MoPt2-type VPt2 in Immm was studied in DFT-r2SCAN, where its ρλ product along the least favorable axis equals 22.2 ×10⁻¹⁶ Ω m².
Within DFT-r2SCAN, ordered Hf$_{0.5}$Zr$_{2.5}$Al in Pbam is found to have a ρλ product along the least favorable axis of 16.2 ×10⁻¹⁶ Ω m².
Within DFT-r2SCAN, Ag3 Ga1 Sc4 in P4/mmm is found to have a ρλ product along the least favorable axis of 19.5 ×10⁻¹⁶ Ω m².
Within DFT-r2SCAN, Ca2 In3 Zn1 in Cm is found to have a ρλ product along the least favorable axis of 27.1 ×10⁻¹⁶ Ω m².
Co8 Hf1 Sc3 in R3m was studied in DFT-r2SCAN, where its ρλ product along the least favorable axis equals 15.9 ×10⁻¹⁶ Ω m² and its charge-current spin polarization P$_{j}$ equals 27 %.
Within DFT-r2SCAN, C1 Mn2 in Pnnm is found to have a ρλ product along the least favorable axis of 12.0 ×10⁻¹⁶ Ω m² and a charge-current spin polarization P$_{j}$ of 14 %.
Within DFT-r2SCAN, Ag8 Ca3 In1 in R3m is found to have a ρλ product along the least favorable axis of 23.3 ×10⁻¹⁶ Ω m².
Au10 Ba1 In1 in Pmmm was studied in DFT-r2SCAN, where its ρλ product along the least favorable axis equals 21.5 ×10⁻¹⁶ Ω m².
Within DFT-r2SCAN, Bi1 In3 Mg12 in P4/mmm is found to have a ρλ product along the least favorable axis of 15.5 ×10⁻¹⁶ Ω m².
Within DFT-r2SCAN, Pt1 Rh4 Ru4 in I4/mmm is found to have a ρλ product along the least favorable axis of 8.14 ×10⁻¹⁶ Ω m².
Within DFT-r2SCAN, Ba1 Pt1 Zn2 in R$\bar{3}$m is found to have a ρλ product along the least favorable axis of 44.3 ×10⁻¹⁶ Ω m².
Within DFT-r2SCAN, Cu3 Ga2 Ti3 in Pmmm is found to have a ρλ product along the least favorable axis of 16.8 ×10⁻¹⁶ Ω m² and a charge-current spin polarization P$_{j}$ of -6 %.
SrNiPd2Ga4 in R-3m was studied in DFT-r2SCAN, where its ρλ product along the least favorable axis equals 41.7 ×10⁻¹⁶ Ω m².
Cu1 Mg4 Sc5 in P4/mmm was studied in DFT-r2SCAN, where its ρλ product along the least favorable axis equals 16.7 ×10⁻¹⁶ Ω m² and its charge-current spin polarization P$_{j}$ equals -1 %.
Within DFT-r2SCAN, WPd2Pt in P4mm is found to have a ρλ product along the least favorable axis of 10.3 ×10⁻¹⁶ Ω m².
Within DFT-r2SCAN, As2 Ni2 U1 in P4/nmm is found to have a ρλ product along the least favorable axis of 35.9 ×10⁻¹⁶ Ω m².